Calculated properties

[DFT-r2SCAN] intermetallic Sr₃PtZn [No. 11]: nearest neighbours (Pt–Zn) = 2.55 Å, nearest neighbours (Sr–Pt) = 3.07 Å
[DFT-r2SCAN] intermetallic Li₄BaAg₂ [No. 136]: nearest neighbours (Li–Ag) = 2.84 Å, nearest neighbours (Ba–Ag) = 3.34 Å
[DFT-r2SCAN] Ti2OsPdSb2 [I-42d]: nearest neighbours (Ti–Os) = 2.63 Å, nearest neighbours (Os–Sb) = 2.67 Å, nearest neighbours (Pd–Sb) = 2.67 Å
[DFT-r2SCAN] intermetallic SrCo₂In₅ [No. 71]: nearest neighbours (Co–In) = 2.56 Å, nearest neighbours (Sr–Co) = 3.57 Å
[DFT-r2SCAN] PdF₃ (palladium trifluoride) [No. 150]: nearest neighbours (Pd–F) = 1.95 Å
[DFT-r2SCAN] intermetallic Ba₂AuIn₄Ga₃ [No. 115]: nearest neighbours (In–Ga) = 2.74 Å, nearest neighbours (Au–In) = 2.79 Å, nearest neighbours (Ba–In) = 3.65 Å
[DFT-r2SCAN] intermetallic Th₂Pd [No. 140]: nearest neighbours (Pd–Pd) = 2.98 Å, nearest neighbours (Th–Pd) = 3.12 Å
[DFT-r2SCAN] Mn₂RuZnN (manganese ruthenium zinc nitride) [No. 123]: nearest neighbours (Mn–N) = 1.95 Å, nearest neighbours (Ru–N) = 2.02 Å, nearest neighbours (Ru–Zn) = 2.75 Å
[r²SCAN+rVV10] Sc5SbTe4 [Immm]: nearest neighbours (Sc–Sb) = 2.88 Å, nearest neighbours (Sc–Te) = 2.93 Å
[DFT-r2SCAN] Y₂ZnSi (yttrium zinc silicide) [No. 11]: nearest neighbours (Zn–Si) = 2.52 Å, nearest neighbours (Y–Si) = 3.01 Å
[DFT-r2SCAN] FeCuSb₄ (iron copper antimonide) [No. 10]: nearest neighbours (Fe–Sb) = 2.53 Å, nearest neighbours (Cu–Sb) = 2.64 Å
[r²SCAN+U] Li₂MnFe(BO₃)₂ [No. 9]: nearest neighbours (B–O) = 1.37 Å, nearest neighbours (Li–O) = 1.89 Å, nearest neighbours (Fe–O) = 1.98 Å, nearest neighbours (Mn–O) = 2.06 Å
[DFT-r2SCAN] Li2PuGeSe4 [P2/m]: nearest neighbours (Pu–Se) = 2.79 Å, nearest neighbours (Ge–Se) = 2.80 Å, nearest neighbours (Li–Se) = 2.82 Å
[DFT-r2SCAN] intermetallic Cu₃Ag₂Zn₄ [No. 12]: nearest neighbours (Cu–Cu) = 2.56 Å, nearest neighbours (Zn–Zn) = 2.56 Å, nearest neighbours (Cu–Zn) = 2.63 Å, nearest neighbours (Ag–Zn) = 2.67 Å
[DFT-r2SCAN] inverse Heusler Fe₂RhGe: nearest neighbours (Fe–Fe) = 2.55 Å, nearest neighbours (Fe–Ge) = 2.55 Å, nearest neighbours (Fe–Rh) = 2.55 Å
[DFT-r2SCAN] intermetallic ScRhPtAl [No. 216]: nearest neighbours (Rh–Al) = 2.71 Å, nearest neighbours (Sc–Pt) = 2.71 Å